Within DFT-r2SCAN, MAX-phase CGeNb2 is found to have a theoretical density of 7.82 g/cc, a decomposition energy (negative if stable) of -13 meV atom⁻¹, a cohesive energy of 6.69 eV/atom and a Fermi-level density of states of 0.33 per eV per atom. In experiments on it, the density is 7.7 g/cm³ (theoretical density from lattice parameters).
InKO2 (R-3m, No. 166) was studied in DFT-r2SCAN, where its theoretical density equals 5.33 g/cc, its decomposition energy (negative if stable) equals -117 meV atom⁻¹ and its cohesive energy equals 4.05 eV/atom.
CrLi4O5 (C2/c, No. 15) was studied in Boltzmann equation in r2SCAN, where its ratio of coherence conductivity κc to total lattice thermal conductivity κL at 300 K (BTE with the r2SCAN functional) equals 8 %, its κl,avg at T = 300 K (r²SCAN) equals 7.6 W m⁻¹ K⁻¹, its κL anisotropy (max/min) at 300 K from the r²SCAN phonon BTE equals 2.15, its smallest principal value of the lattice thermal conductivity tensor at 300 K from the Boltzmann transport equation with r²SCAN equals 5.43 W m⁻¹ K⁻¹ and its average phonon linewidth-to-frequency ratio at 300 K from the Boltzmann transport equation with r2SCAN equals 2.7 %.
Within r2SCAN+rVV10, AsIn3Se3 (Cm, No. 8) is found to have a magnetic moment per atom of 0.00 μB per atom.
Within r2SCAN+D4, Sb3AsO2S4 (P-1) is found to have an average volume per atom of 22.2 Å3/atom.
Within r2SCAN+rVV10, Cl4GdLi (I41/a, No. 88) (remark: the magnetic order is undecided) is found to have a magnetic moment per atom of 1.17 μB per atom.
Within r2SCAN+rVV10, ordered CuTe0.25S0.75 (P-3m1, No. 164) is found to have a formation energy per atom of -0.20 eV/atom.
Within DFT-r2SCAN, LiMnN2 (P63/mmc, No. 194) is found to have an average volume per atom of 7.9 Å3/atom.
Within DFT-r2SCAN, BaSn (Cmcm, No. 63) is found to have a resistivity ρ at 300 K of 67.5 μΩ-cm.
K3S4V (I-43m, No. 217) was studied in r2SCAN+rVV10, where its theoretical density equals 2.27 g/cc, its decomposition energy (negative if stable) equals 54 meV atom⁻¹ and its cohesive energy equals 3.84 eV/atom.
Within DFT-r2SCAN, CaIn6P6 (R-3m) (no spin) is found to have a theoretical density of 4.58 g/cc and a cohesive energy of 3.32 eV/atom.
Within DFT-HSE06, Br7Nb3Se (P3m1, No. 156) is found to have a calculated Eg^dir of 1.55 eV.